DFT results

Within BEEF-vdW, a Ga-on-Al substitution (next to 2 Co, 2 Ni and 4 Pt) in monoclinic CoPt3Ni2Al6 (space group C2/m, No. 12) (on 1 of 12 sublattice sites) (remark: not the ground state) is found to have a DOS near E_F (about ±0.4 eV) of 0.412 states/eV per atom, a spin polarisation of the electronic states near the Fermi level of -13.33 %, a total spin magnetic moment of the cell of 2.333 μB and a maximum local spin moment of 1.001 μB.

A neutral In antisite on the Nb site (site 3 of 4) in cubic Nb15In (space group Pm-3m, No. 221) (supercell of 32 atoms) was studied in DFT-PBEsol, where its DOS near E_F (about ±0.4 eV) equals 1.058 states/eV per atom.